We ran r2SCANh on CuMg₂₈AuAl₂O₃₂ (space group Cmmm, orthorhombic) and found that its magnetic moment is 0.0 μB per atom.
We ran r²SCAN on HfNi3Si2 (space group C2/m) and found that its density is 8.87 g/cm³, its energy above competing phases is 14 meV/atom, its cohesive energy is 5.67 eV/atom and its states at Fermi level is 0.46 per eV per atom.
We ran HSE06 with spin-orbit coupling on Cu$_2$GeHgSe$_2$Te$_2$ (space group C2) and found that its calculated band gap is 0.3 eV.
We ran r2SCAN+rVV10 on LiOsSc$_2$(111) surface (space group Fm$\bar{3}$m) and found that its work function is 2.9 eV.
We ran HSE06 on Ag2CuPS4 (space group I-4) and found that its magnetic moment is 0.0 μB per atom.
When Co$_3$Ge$_2$Mn (space group P$\bar{3}$m1) is calculated with r²SCAN, the root-mean-square Fermi velocity is 5.53 10⁵ m/s, the plasma frequency along a is 4.74 eV, the plasma frequency along b is 4.74 eV and the plasma frequency along c is 3.98 eV.
When a substitutional Fe impurity at the Ga site (FeGa) in BGa$_7$N$_8$ (space group Cm) is calculated with the study of a defect (r2SCAN, against HSE06's band edges), the defect's formation energy in mid-gap, under the growth that favours it is 1.36 eV.
We ran r2SCAN, against HSE06's band edges on interstitial Co (Co$_{\mathrm{i}}$) in cubic STO and found that its defect's deepest level, from the nearer band edge is 1.56 eV.
We ran r²SCAN on NaSe$_2$Tb (space group R$\bar{3}$m) (remark: 4f levels left out) and found that its calculated band gap is 2.2 eV.
We ran band alignment in G0W0 (on r2SCAN's bands) on CdGaSbTe(010) surface (space group Pmn2$_1$) and found that its ionisation energy by G0W0 is 5.40 eV and its electron affinity by G0W0 at the most stable face is 4.31 eV.
When Ge$_2$MgTh$_2$ (space group P4/mbm) is calculated with r²SCAN, the density is 8.64 g/cm³, the energy above competing phases is 76 meV/atom, the cohesive energy is 4.94 eV/atom and the states at Fermi level is 0.68 per eV per atom.
When the (331) surface of Ni2NbSn (space group Fm-3m) (no spin) is calculated with LDA, the surface energy is 1.7 J/m².
We ran r²SCAN on Rh$_5$Si$_3$ (space group Pbam) and found that its root-mean-square Fermi velocity is 2.72 10⁵ m/s, its plasma frequency along a is 3.03 eV, its plasma frequency along b is 2.12 eV and its plasma frequency along c is 3.00 eV.
We ran HSE06 on Nb$_2$O$_{13}$Se$_4$ (space group Pc) and found that its calculated least direct gap is 3.84 eV, its calculated band gap with spin-orbit coupling is 3.83 eV, its density is 4.16 g/cm³ and its energy above competing phases is -31 meV/atom.
When defect chalcopyrite cadmium gallium telluride is calculated with HSE06, the magnetic moment is 0.0 μB per atom.
When the (11-21) surface of CaPd3Au2 (space group P6/mmm) is calculated with RPA, on RPBE's structures, the adsorption energy of H in the RPA is -0.54 eV.